DFT results

compound & space group & case & method & remark & result & lab value \\
\hline
Ir$_2$AgP$_2$Br & No. 139 & face: (0 0 1) & r²SCAN & - & area fraction of {001} facets in the Wulff shape 76 % & - \\
InSbO$_4$ & No. 109 & - & r²SCAN+rVV10 & - & ρ$_{calc}$ 6.83 g/cm3; energy above the convex hull of competing phases 39 meV atom⁻¹; E$_{coh}$ 4.56 eV atom⁻¹ & InSbO4 (tetragonal, P42/mnm): density = 6.89 g/cm³ (calculated from lattice parameters) \\
Pb$_2$PtSn$_3$O$_{12}$ & No. 13 & - & r²SCAN+rVV10 & - & modulus of rigidity (G) 72 GPa; tensile modulus 190 GPa & - \\
CuMgTeI & No. 113 & - & HSE06 & - & calculated energy gap 2.70 eV & - \\
CaPd$_2$As$_2$ & No. 56 & (130) facet & r²SCAN & perhaps lowered by a distortion & surface energy per unit area 0.61 J m⁻² & - \\
Mg$_2$BeAsBr$_3$ & No. 164 & - & G₀W₀@r²SCAN (with r²SCAN's spin-orbit coupling added) & - & minimum vertical band gap from one-shot GW with spin-orbit coupling 3.43 eV; calculated energy difference between the lowest direct and fundamental quasiparticle gaps (G₀W₀ including spin–orbit coupling) 0.70 eV & - \\
TmAuS2 & R-3m & - & r²SCAN & - & ρ$_{calc}$ 6.99 g/cm3; energy above the convex hull of competing phases 39 meV atom⁻¹ & - \\
Cu$_2$(HCO$_3$)(NO$_3$)$_3$ & No. 4 & - & r²SCAN+U+rVV10 & - & magnetic moment 0.00 μB per atom & - \\